Q: What does r²SCAN+D3(BJ) give for ZnAl2SnN4 (Pm) (Pm atomic arrangement with 62% mixed pairs)?
A: The E − E(Pm order, 46% unlike pairs) is 0.124 meV/atom.

Task: estimate the PBEsol result for ScGaAl2N4 (Pm) (Pm atomic arrangement with 62% mixed pairs).
Answer: E − E(Pm order, 46% unlike pairs) -13.74 meV/atom

Q: What does LDA give for HfTiZr2O2 (Cm) (remark: doubtful: it includes the strain energy of another functional's geometry)?
A: The E − E(Pm order, 46% unlike pairs) is -4.659 meV/atom.

Q: What does HSE06 give for CdHgZn2Te4 (Amm2) (Cm atomic arrangement with 46% mixed pairs)?
A: The E − E(Pm order, 46% unlike pairs) is 5.737 meV/atom.

Task: estimate the PET-OMat-S (machine-learned potential) result for As2TeSeBr2 (Cm) (remark: doubtful: it includes the strain energy of another functional's geometry).
Answer: E − E(Pm order, 46% unlike pairs) 103.4 meV/atom